| compound | symmetry | functional | lowest hole effective mass in any crystal direction [m_0] | hole effective mass in the heaviest direction [m_0] | splitting between the top two valence bands at the VBM [eV] | minimum CB to CB+1 separation ΔE_min around the CBM [eV] | smallest r²SCAN direct gap between the top two valence bands near the band edge [eV] |
|---|---|---|---|---|---|---|---|
| AuAlO2 | R-3m | r²SCAN | 0.41 | 1.57 | 1.51 | 4.21 | 1.42 |